First-principles data

Calculations on interstitial O near the interface of SiO2 on GaN(1-100) (0.7 Å into the amorphous SiO2 from interface 1, bonded to 2 Ga + 1 Si at charge +2, bonded to 1 Ga + 1 Si at charge -2, Fermi level at the VBM of GaN, against O2 molecules) with HSE06 (remark: one site in one model; not checked against measurements) yield a formation energy (charge 0) of 0.21 eV, a formation energy (charge -1) of 3.32 eV and a formation energy (charge -2) of 6.37 eV.
With r2SCAN, we obtain for S on Si's site near the interface of pseudomorphic Si0.75Ge0.25 on Si(001) (2.1 Å into the Si0.75Ge0.25 from interface 1, at a site bonded to 4 Si, Fermi level at the VBM of Si0.75Ge0.25, against orthorhombic S8 and Si) (remark: one site in one model; not checked against measurements) a formation energy (charge +2) of 1.15 eV, a formation energy (charge +1) of 1.16 eV and a formation energy (charge 0) of 1.53 eV.